Computed values

1. HgSO4 (Pmn21): hybrid DFT (HSE06) theoretical least direct gap 3.78 eV
2. Ta$_2$LaKO$_7$ (Amm2): hybrid DFT (HSE06) theoretical least direct gap 4.10 eV
3. YCsO$_2$ (P6$_3$/mmc): r²SCANh theoretical least direct gap 4.37 eV, theoretical band gap with spin-orbit coupling 4.11 eV, density 5.74 g/cm³, energy above competing phases -43 meV/atom
4. AlZn$_2$CuTe$_4$ (I$\bar{4}$): hybrid DFT (HSE06) theoretical least direct gap 2.10 eV
5. CuPt-ordered AlGaAs$_2$ (R3m): hybrid DFT (HSE06) theoretical least direct gap 1.77 eV
6. ScCrB$_2$O$_6$ (R$\bar{3}$): hybrid DFT (HSE06) theoretical least direct gap 4.79 eV
7. AlCd$_2$CuS$_4$ (Cm): hybrid DFT (HSE06) theoretical least direct gap 1.70 eV, density 4.01 g/cm³, energy above competing phases 66 meV/atom
8. MgCN2 (R-3m): DFT (r2SCAN) theoretical least direct gap 5.15 eV
9. MoGa$_6$O$_{12}$ (R$\bar{3}$): hybrid DFT (HSE06) theoretical least direct gap 3.73 eV, theoretical band gap with spin-orbit coupling 3.67 eV
10. EuPb$_2$I$_6$ (R$\bar{3}$m): hybrid DFT (HSE06) theoretical least direct gap 2.21 eV
11. Cs3PdF5 (P4/mbm): hybrid DFT (HSE06) theoretical least direct gap 4.75 eV
12. GaInTeO$_6$ (P321): hybrid DFT (HSE06) theoretical least direct gap 3.55 eV, theoretical band gap with spin-orbit coupling 3.55 eV
13. Mg$_2$TeI$_2$ (R$\bar{3}$m): HSE06+D3 theoretical least direct gap 3.22 eV, density 4.90 g/cm³, energy above competing phases 12 meV/atom
14. HfSe$_2$S (P$\bar{1}$): hybrid DFT (HSE06) theoretical least direct gap 1.29 eV
15. TlPaO3 (Pm-3m): hybrid DFT (HSE06) theoretical least direct gap 4.20 eV
16. Ba$_2$GeTe$_2$S$_2$ (P2$_1$/m): hybrid DFT (HSE06) theoretical least direct gap 1.78 eV